We ran DFT (r2SCAN) on TaNbO5 (Pmc2_1) (under biaxial strain of -1.5% in the (001) plane) (remark: doubtful) and found that its hole effective mass (harmonic mean over directions) is 4.446 mₑ.
When GeSi2N4 (Pm) (-1% uniaxial deformation along [001]) is calculated with AM05, the hole effective mass (harmonic mean over directions) is 1.191 mₑ.
We ran DFT-PBE on Zn4WO7 (F-43m) and found that its hole effective mass (harmonic mean over directions) is 1.984 mₑ.
We ran DFT-PBEsol on ordered PbHf0.5Zr0.5O3 (I4mm) (pressure: 5 GPa) and found that its hole effective mass (harmonic mean over directions) is 0.528 mₑ.
When a two-dimensional (2D) nanosheet of HfSSe is calculated with DFT (LDA), the hole effective mass (harmonic mean over directions) is 0.176 mₑ.
When ordered K0.5Na0.5Cl (P-3m1) is calculated with DFT-PBEsol, the hole effective mass (harmonic mean over directions) is 1.480 mₑ.
We ran PBEsol+U on TiSi3O8 (C2) (remark: doubtful) and found that its hole effective mass (harmonic mean over directions) is 2.474 mₑ.
We ran DFT (r2SCAN) on ordered Cd0.75Zn0.25Se0.25Te0.75 (R3m) (pressure: 1.5 GPa) and found that its hole effective mass (harmonic mean over directions) is 0.246 mₑ.
When monoclinic AlNbO4 (-0.5% uniaxial deformation along [100]) is calculated with RPBE (remark: doubtful), the hole effective mass (harmonic mean over directions) is 3.193 mₑ.
We ran DFT-PBE on Tl2FBr (P4/mmm) and found that its hole effective mass (harmonic mean over directions) is 0.313 mₑ.
We ran DFT-PBE on 2H-CuGaO2 (remark: doubtful) and found that its hole effective mass (harmonic mean over directions) is 3.572 mₑ.
When ScInYN3 (P-3m1) (under biaxial strain of -0.75% in the (0001) plane) is calculated with DFT-PBE, the hole effective mass (harmonic mean over directions) is 0.426 mₑ, the E_strain is 1.903 meV/atom and the avg. in-plane stress (+ = tension) is -2.983 GPa.
When BaFe2TiO6 (R3) (+2% uniaxial strain along [0001], other dimensions held) is calculated with DFT (r2SCAN), the hole effective mass (harmonic mean over directions) is 1.710 mₑ, the maximum local spin moment is 3.957 μB, the E_strain is 3.057 meV/atom and the uniaxial stress σ (positive in tension) is 4.487 GPa.
We ran DFT (LDA) on NaTaO3 (R-3) (remark: doubtful) and found that its hole effective mass (harmonic mean over directions) is 2.309 mₑ.
We ran DFT-PBEsol on YScGaN3 (Imm2) (pressure: 5 GPa) and found that its hole effective mass (harmonic mean over directions) is 0.447 mₑ.
When Si2CO6 (C2) is calculated with DFT (LDA), the hole effective mass (harmonic mean over directions) is 2.783 mₑ.